Calculated properties

Ag2US3 (space group C2/m) by r²SCAN => energy separation between the spin-up and spin-down valence band maxima 0.59 eV, fully spin-polarised energy range at the bottom of the conduction band 0.83 eV
CuV2O6 (space group P-1) by r²SCAN => energy separation between the spin-up and spin-down valence band maxima 0.28 eV, fully spin-polarised energy range at the bottom of the conduction band 0.93 eV
MnGaMoO₆ (space group No. 102) by r²SCAN+U => energy separation between the spin-up and spin-down valence band maxima 0.73 eV, fully spin-polarised energy range at the bottom of the conduction band 0.72 eV
Ba₆Ni₅O₁₅ (space group No. 155) by r²SCAN+U => energy separation between the spin-up and spin-down valence band maxima 0.02 eV, fully spin-polarised energy range at the bottom of the conduction band 0.00 eV
C₃₂H₂₈CuN₄O₈ (space group No. 2) by r²SCAN+rVV10 => energy separation between the spin-up and spin-down valence band maxima 0.10 eV, fully spin-polarised energy range at the bottom of the conduction band 0.02 eV
Na₄In₃RuO₈ (space group No. 166) by r²SCAN => energy separation between the spin-up and spin-down valence band maxima 0.39 eV, fully spin-polarised energy range at the bottom of the conduction band 0.58 eV
Cu₃Mo₂O₈(OH)₂ (space group No. 2) by r²SCAN+U => energy separation between the spin-up and spin-down valence band maxima 0.00 eV, fully spin-polarised energy range at the bottom of the conduction band 1.79 eV
C6H18O6OsP3S6 (space group C2/c) by r²SCAN+rVV10 => energy separation between the spin-up and spin-down valence band maxima 0.25 eV, fully spin-polarised energy range at the bottom of the conduction band 1.80 eV
Ba₂PuTiO₆ (space group No. 225) by r²SCAN+U => energy separation between the spin-up and spin-down valence band maxima 1.06 eV, fully spin-polarised energy range at the bottom of the conduction band 0.79 eV
MnPuF₆ (space group No. 225) by r²SCAN+U => energy separation between the spin-up and spin-down valence band maxima 3.26 eV, fully spin-polarised energy range at the bottom of the conduction band 1.31 eV
InSnVCl₆ (space group No. 149) by r²SCAN+U+rVV10 => energy separation between the spin-up and spin-down valence band maxima 0.18 eV, fully spin-polarised energy range at the bottom of the conduction band 1.54 eV
Li2CdPuCl8 (space group P2/m) by r²SCAN+U => energy separation between the spin-up and spin-down valence band maxima 0.12 eV, fully spin-polarised energy range at the bottom of the conduction band 1.06 eV
CaV₄S₈ (space group No. 8) by r²SCAN => energy separation between the spin-up and spin-down valence band maxima 0.45 eV, fully spin-polarised energy range at the bottom of the conduction band 0.53 eV
Mg₃FeAl₈Si₁₀O₃₆ (space group No. 5) by r²SCAN+U => energy separation between the spin-up and spin-down valence band maxima 1.37 eV, fully spin-polarised energy range at the bottom of the conduction band 0.28 eV
Ba₃ScAl₂O₈ (space group No. 12) by r²SCAN => energy separation between the spin-up and spin-down valence band maxima 0.02 eV, fully spin-polarised energy range at the bottom of the conduction band 3.56 eV
Mn3Fe2V(PO4)6 (space group P1) by r²SCAN+U => energy separation between the spin-up and spin-down valence band maxima 0.28 eV, fully spin-polarised energy range at the bottom of the conduction band 1.29 eV
Tl₄Pu₃TiS₈ (space group No. 166) by r²SCAN+rVV10 => energy separation between the spin-up and spin-down valence band maxima 0.97 eV, fully spin-polarised energy range at the bottom of the conduction band 0.37 eV
CoMnCr₂O₆ (space group No. 146) by r²SCAN+U => energy separation between the spin-up and spin-down valence band maxima 0.67 eV, fully spin-polarised energy range at the bottom of the conduction band 0.85 eV
Na₅PuO₆ (space group No. 12) by r²SCAN => energy separation between the spin-up and spin-down valence band maxima 0.13 eV, fully spin-polarised energy range at the bottom of the conduction band 0.16 eV
ZnVF₆ (space group No. 12) by r²SCAN+U => energy separation between the spin-up and spin-down valence band maxima 1.93 eV, fully spin-polarised energy range at the bottom of the conduction band 0.73 eV
SrCeInBr₆ (space group No. 163) by r²SCAN+U => energy separation between the spin-up and spin-down valence band maxima 0.20 eV, fully spin-polarised energy range at the bottom of the conduction band 0.85 eV
C₁₄H₃₄B₁₈CoOS₄ (space group No. 1) by r²SCAN+rVV10 => energy separation between the spin-up and spin-down valence band maxima 0.87 eV, fully spin-polarised energy range at the bottom of the conduction band 1.57 eV